According to HSE06 ΔSCF on r2SCAN+rVV10 geometries, a C atom (in a molecule with no bond to the surface; bonded to 3 H and C) of intact adsorbed acetic acid on (101) face of alpha-cristobalite SiO2 with 2.4 O-bound trimethylsilyl groups and 2.4 OH groups per square nanometre (coverage 0.61 × 10¹⁴ cm⁻²) (remark: not checked against measurements; one of several forms of this termination; at best metastable, as a reacted form is lower) has a C 1s BE shift (reference: C attached to C and 3 H in AcOH vapor) of -0.97 eV.